First-principles data

r²SCAN+rVV10 gives Al at an interstitial site in 2H-molybdenum disulphide (P6$_{3}$/mmc, hexagonal) a nearest-neighbour Al–S distance, charge state +1 of 2.41 Å.

HSE06 hybrid DFT gives an Al substitutional on Cd in zinc-blende cadmium sulphide (F$\bar{4}$3m, cubic) a nearest-neighbour Al–S distance, charge state +1 of 2.31 Å and a distance of the Al atom from the lattice site, charge +1 of 0.01 Å.

DD-RSH-CAM predicts that an Al substitutional on W in 2H-tungsten disulphide (P6$_{3}$/mmc, hexagonal) has a nearest-neighbour Al–S distance, charge state 0 of 2.40 Å, a distance of the Al atom from the lattice site, charge 0 of 0.04 Å, a nearest-neighbour Al–S distance, charge state -1 of 2.39 Å, a distance of the Al atom from the lattice site, charge -1 of 0.02 Å, a nearest-neighbour Al–S distance, charge state -2 of 2.37 Å and a distance of the Al atom from the lattice site, charge -2 of 0.02 Å.